Crystal, Space group, Case, Method, Result
SbS₂, "C2/m, monoclinic", "bismuth-on-antimony substitution (site 2 of 2), 1 in 12", r²SCAN+D3(BJ), energy of substitution -0.29 eV
sodium niobium fluoride (Na₂NbF₆), "P4₂/mnm, tetragonal", "vanadium-on-niobium substitution, 1 in 4", DFT-r2SCAN, D(E) averaged from about 0.4 eV below to about 0.4 eV above EF 0.189 states/eV per atom; degree of spin polarisation around EF 10.85 %; net spin magnetisation per cell 0.854 μB; highest spin magnetic moment among all atomic sites 1.462 μB
calcium iron carbide (CaFeC), "P4/nmm, tetragonal", -, DFT-PBEsol, "elastic tensor component C33 91.26 GPa; elastic tensor component C44 19.07 GPa; Voigt-Reuss-Hill Poisson ratio ν_VRH 0.225; polycrystalline longitudinal elastic wave velocity vl 5.788 km s⁻¹; speed of sound (shear waves, polycrystal) 3.446 km s⁻¹; ΘD (elastic) 454.7 K"
magnesium zinc sulfide (MgZnS₂), "P-4m2, tetragonal", -, r²SCANh, calculated largest energy gap near the Fermi level 3.875 eV; calculated E_LUMO − E_HOMO 3.875 eV
VNi₂Ga intermetallic, "I4/mmm, tetragonal", "(100) facet, 5.9 Å film", DFT (LDA), E_vac − EF 4.79 eV
ZrZnInAl, Pmmm, "Ag substituting for In, 1 in 8", MACE-MPA-0 (machine-learned potential), energy of substitution 0.02 eV
Ir₃Pt intermetallic, "I4/mmm, tetragonal", "copper-on-platinum substitution, 1 in 8", MS-B86bl, D(E) averaged from about 0.4 eV below to about 0.4 eV above EF 1.076 states/eV per atom
scandium aluminum silicide (Sc₂AlSi₂), "Immm, orthorhombic", "neutral silicon vacancy, 40-atom cell, from the pure elements", PET-OMat-S (machine-learned potential), formation energy 1.69 eV